Calculated properties

Nb3HfCN3 (space group Pm-3m, cubic)
functional: DFT-LDA
remark: without LO-TO splitting
highest-frequency Γ mode without LO–TO splitting: 576 1/cm

YAu2Si2 (space group I4/mmm)
functional: vdW-DF3-opt1
DOS within ~0.2 eV of EF: 0.241 states/eV per atom

NiPtTi2Ge2 (space group R3m, rhombohedral), -1% strain applied along the [0001] axis
functional: DFT (PBEsol)
calculated lowest direct band-gap energy E_dir: 1.215 eV

ZnFr4As2 (space group R-3m, rhombohedral)
functional: PET-MAD-S 1.6+D3(BJ) (machine-learned potential)
lowest Γ-point phonon frequency excluding acoustic modes (imaginary reported as negative): 18.09 1/cm

Ta5Cr (space group C2/m), +2% uniaxial strain along [001], other dimensions held
functional: r2SCAN meta-GGA
lowest Γ-point phonon frequency excluding acoustic modes (imaginary reported as negative): 96.34 1/cm

IrNiCo2Zr2 (space group C2/m, monoclinic)
functional: HISS
remark: without LO-TO splitting
highest-frequency Γ mode without LO–TO splitting: 339 1/cm

CuAg2C3N3S3 (space group Cm)
functional: r2SCAN meta-GGA
static dielectric constant ε0: 6.2

Ag2CuSiTe4 (space group I-42m), +3% uniaxial strain along [001]
functional: r²SCAN+SOC
DOS within ~0.2 eV of EF: 0.425 states/eV per atom
E_strained − E_unstrained: 2.582 meV atom⁻¹
uniaxial stress σ (positive in tension): 1.022 GPa